DFT results

Formula; Symmetry; Case; Theory; Remark; Result; lab value
LaSc5Rh4(1 0 1) surface; P4/mmm, No. 123; 12.6 Å thick film; r2SCAN; -; "mean nearest-neighbour distance 2.724 Å; slab thickness between the outermost nuclei 11.59 Å; shortest interatomic distance d_min 2.491 Å"; -
La4InGa2; R-3m, No. 166; -; LDA (VWN); -; N(E) within ~0.2 eV of E_F 1.099 states/eV per atom; -
Ta8Au; I4/mmm; (110) surface, 13.6 Å film; HSE06; -; work function 4.82 eV; -
NiB; C2/c, No. 15; neutral boron antisite on the nickel site, supercell of 32 atoms, under boron-rich conditions; PBEsol; -; E_form 1.60 eV; -
Sb2S2Te; R-3m, No. 166; ultrathin sheet, 1-layer slab; rev-vdW-DF2; -; electron affinity 5.03 eV; -
Mn3Ni2(0 0 1) surface; P4/mmm, No. 123; 7.6 Å thick film; HSEsol; doubtful: it includes the strain energy of another functional's geometry; E_surf 3.34 J/m^2; -
Y4CTe2(0 0 1) surface; C2/m, No. 12; 21.8 Å thick film; PBEsol; -; E_surf 0.60 J/m^2; -
BaRh2In; R-3m, No. 166; -; vdW-DF-C09; doubtful: it includes the strain energy of another functional's geometry; E_f -0.26 eV/atom; -
rock-salt SrO; -; bismuth incorporated on the strontium sublattice, 1/16 substitution; DD-r2SCANH; doubtful; "net spin magnetization integrated over the cell 0.250 μB; largest local spin magnetic moment μ_spin 0.072 μB"; -
Ru4Ir4Ni(1 1 0) surface; I4/mmm, No. 139; 11.3 Å thick film; HSE06; -; work function 5.45 eV; -
FeB-type ZrSi(1 1 0) surface; -; 8.3 Å thick film; r2SCAN; -; "mean nearest-neighbour distance 2.557 Å; slab thickness between the outermost nuclei 8.075 Å; shortest interatomic distance d_min 2.367 Å"; -
Pd6Au5Al; Immm, No. 71; neutral palladium vacancy (next to 2 Al, 6 Au and 5 Pd), 24-atom host supercell, chemical potentials taken from the elemental phases; optPBE-vdW; doubtful: it includes the strain energy of another functional's geometry; E_form 0.88 eV; -
Hf2GaC; P63/mmc, No. 194; zinc incorporated on the gallium sublattice, 1/8 substitution; HSE06; -; energy of substitution 0.99 eV; -
Zn6Se5Te; Cm; neutral Zn vacancy (site 5 of 6), 36-atom cell, from the pure elements; r2SCAN; -; E_form 3.36 eV; -
fluorite-type BaF2; -; -; GLLB-SC; -; calculated minimum direct band gap 12.66 eV; smallest direct gap 11.0 eV (fluorite, single crystal, Γ15-Γ1 interband transition, above exciton peak, reflection spectra)
HfFe2Al; P4/mmm; Zr substituting for Hf, 25% Zr; LDA; -; "N(E) within ~0.4 eV of E_F 1.125 states/eV per atom; spin polarization near the Fermi level -28.65 %; net spin magnetization integrated over the cell 2.258 μB; largest local spin magnetic moment μ_spin 0.332 μB"; -
Rh7Co; Fm-3m, No. 225; -; OFR2; not the ground state; "N(E) within ~0.4 eV of E_F 1.322 states/eV per atom; spin polarization near the Fermi level -1.07 %; largest local spin magnetic moment μ_spin 2.065 μB"; -
Zr5Ti3O4; Cm, No. 8; -; PBEsol; -; atomic volume 14.4 Å³/atom; -
LiCrBr4; P2/m, No. 10; ultrathin sheet, 3-layer stack; LDA+U; -; "direction-averaged hole mass m_h (harmonic mean) 0.834 m₀; largest local spin magnetic moment μ_spin 3.212 μB"; -
CaLa3Pt8; R3m; neutral La-on-Pt antisite (site 4 of 4), 48-atom cell; HSE12s; -; N(E) within ~0.4 eV of E_F 0.391 states/eV per atom; -
12H-CdI2; P-3m1; sheet, 2 layers; HSE06+D3; -; electron affinity 3.61 eV; -
La3Cu2Zn; P4/mmm; (110) surface, 10.3 Å film; HSE06; -; work function 2.83 eV; -
EuSeS; Cm, No. 8; -; r2SCAN; doubtful: it includes the strain energy of another functional's geometry; mixing energy relative to EuSe2 and EuS2 in the Immm structure 15.51 meV atom⁻¹; -
Zr3TiNb2Sb2; I4mm, No. 107; -; r2SCAN+SOC; -; atomic volume 20.4 Å³/atom; -